Simulation summary

## Mn3FeAs2 (space group P-4m2)
r2SCAN results
maximum local magnetic moment: 3.94 Bohr magnetons
saturation magnetization: 0.00 T
magnitude of the spin polarisation P at the Fermi energy: 0.0 %
energy gain of the FM state over the most stable alternative spin configuration: -145 meV per magnetic atom

## CdAs2Te4 (space group R-3m)
HSE06 results
calculated bandgap: 0.70 eV

## SrP2O4F4 (space group P4/nbm)
r²SCAN+rVV10 results
density ρ: 3.09 g/cc
energy above the convex hull of competing phases: -13 meV/atom
E_coh per atom: 5.14 eV per atom

## Rb2LiCoF6 (space group P-1)
r²SCAN+U results
formation energy: -2.79 eV per atom

## KNO (space group P2_1/c)
PBEsol, Reuss's bound at 300 K results
bulk modulus in the Reuss approximation at 300 K calculated with the PBEsol functional: 25.7 GPa

## YbMgGe (space group P-62m)
r2SCAN results
average volume per atom: 22.1 Å^3/atom

## TaVMn2 (space group Fm-3m)
r2SCAN results
density ρ: 10.98 g/cc
energy above the convex hull of competing phases: 91 meV/atom
E_coh per atom: 4.86 eV per atom
D(E_F): 0.27 per eV per atom

## BaZnF4 (space group I4_1/a)
r2SCAN results
formation energy: -3.36 eV per atom

## alpha-BaTi(PO4)2
r2SCAN results
bulk modulus K: 70 GPa

## TbCrO4 (space group P2_1/c), bands: r2scan
constrained RPA (on r²SCAN's bands without spin) results
U_cRPA (frontier d bands): 3.5 eV
Hund's exchange J_H of the frontier d bands from constrained RPA: 0.39 eV
U/W (cRPA, frontier d bands): 5.51
energy needed to transfer an electron from one ion to another, normalized by its orbitals' broadening from hopping: 4.78

## NH4FeF3 (space group P-4m2)
r²SCAN+rVV10 results
maximum local magnetic moment: 3.36 Bohr magnetons
saturation magnetization: 0.00 T
energy gain of the FM state over the most stable alternative spin configuration: -73 meV per magnetic atom

## Cs4FeCr2F12 (space group C2/m)
r²SCAN+U results
average volume per atom: 16.6 Å^3/atom

## FeF2 (space group P-3m1)
r²SCAN+U+rVV10 results
formation energy: -2.46 eV per atom
expt.: FeF2 (TiO2 type, P42/mnm): formation enthalpy = -706 kJ/mol

## RbAg2BaTe4 (space group I4mm)
r2SCAN results
calculated bandgap: 0.00 eV

## Mg3Ru5PdSn3 (space group Imm2)
r2SCAN results
average volume per atom: 15.6 Å^3/atom

## V2MoB6 (space group R-3m)
PBE results
total magnetic moment per atom: 0.00 μ_B/atom

## Cu2Mn4Te5 (space group C2)
r2SCAN results
formation energy: -0.39 eV per atom

## Tl2SnS3 (space group C2/m)
HSE06 results
calculated bandgap: 1.56 eV
expt.: band gap = 1.44 eV (monoclinic)

## SrCdOsO5 (space group C2/c), element: Os
PBEsol+U+V results
average linear-response Hubbard U: 4.76 eV
metal–ligand Hubbard ⟨V⟩ (LR): 1.26 eV
d character of the VBM (PBEsol+U+V): 28 %

## AgAlSi2P4 (space group I-42m)
r²SCAN+rVV10 results
total magnetic moment per atom: 0.00 μ_B/atom

## Rb4AuI3 (space group I4/mmm)
HSE06 results
calculated bandgap: 4.16 eV

## BaZnAsF (space group P4/nmm), start: HSE06
GW (G0W0@HSE06) results
calculated bandgap: 1.57 eV

## NaLu2OF5 (space group P1)
HSE06 results
calculated minimum direct band gap: 7.50 eV

## Sr2GdPd4As4 (space group Pmmm)
r2SCAN results
maximum local magnetic moment: 7.07 Bohr magnetons
saturation magnetization: 0.36 T
magnitude of the spin polarisation P at the Fermi energy: 12 %
energy gain of the FM state over the most stable alternative spin configuration: 1 meV per magnetic atom

## MgMnAlO4 (space group Imma)
r²SCAN+U results
calculated minimum direct band gap: 1.16 eV

## La2Al3I12Cl3 (space group P2_1)
r2SCAN results
density ρ: 2.47 g/cc
energy above the convex hull of competing phases: 25 meV/atom
E_coh per atom: 3.24 eV per atom

## Cs3Hf2F11 (space group I4/mmm)
r2SCAN results
density ρ: 4.52 g/cc
energy above the convex hull of competing phases: 35 meV/atom
E_coh per atom: 5.28 eV per atom

## BaYO(BO3) (space group P-6m2)
HSE06 results
calculated minimum direct band gap: 5.68 eV

## NbBr2Cl2 (space group P-1)
r²SCAN+D4 results
density ρ: 3.82 g/cc
energy above the convex hull of competing phases: 59 meV/atom

## thoreaulite (SnTa2O6)
r2SCAN results
calculated bandgap: 2.44 eV

## Pb2CdF6 (space group P-62m)
r2SCAN results
formation energy: -2.51 eV per atom

## Si2BON3 (space group P-62c)
AFQMC on cohesion (with the RPA's size correction) results
AFQMC atomization energy per atom: 6.34 eV per atom
fraction of the cohesive energy due to electron correlation: 32 %